Within HSE06 hybrid DFT, C1 N2 Nb1 Ta5 (space group P3m1, no. 156) is found to have a calculated band-gap energy of 0.00 eV. RbHgInBr6 (space group P312) was studied in DD-PBE0, where its calculated band-gap energy equals 4.48 eV. Pb3SrO4 (space group Cmmm) was studied in r2SCAN meta-GGA, where its calculated band-gap energy equals 0.24 eV. Within HSEsol+SOC, the Hf-V-Pt compound Hf2V3Pt (space group R-3m, no. 166) (uniaxial [0001] strain of +1.5%, laterally clamped) is found to have a calculated band-gap energy of 0.00 eV. As1 Ca1 In1 O1 (space group P63mc, no. 186) was studied in HSE06 hybrid DFT, where its calculated band-gap energy equals 1.59 eV. Within HSE06 hybrid DFT, K2 S3 Se1 Si1 Sr1 (space group P1, no. 1) is found to have a calculated band-gap energy of 3.80 eV. Within HSE06 hybrid DFT, the potassium lanthanum yttrium oxide K2LaYO4 (space group P2/m, no. 10) (sheared by +2.25% between the [010] and [001] axes) is found to have a calculated band-gap energy of 5.08 eV. Within SOGGA, Ca1 H1 N1 (space group Ama2, no. 40) is found to have a calculated band-gap energy of 2.08 eV. the Sc-Ir-Ru-Tl compound Sc3IrRuTl (space group I4/mmm, no. 139) was studied in DFT-LDA, where its calculated band-gap energy equals 0.00 eV. the Ta-Ru-Al compound TaRu3Al2 (space group P4/mmm, no. 123) (fixed TaRu3In2 cell) was studied in HISS, where its calculated band-gap energy equals 0.00 eV. Within DD-r²SCANH, ordered Hg0.25Mg0.75Te0.75Se0.25 (space group R3m, no. 160) is found to have a calculated band-gap energy of 2.37 eV. ordered Al0.5Ga0.5NbSb (space group P-4m2, no. 115) was studied in mBEEF, where its calculated band-gap energy equals 0.00 eV.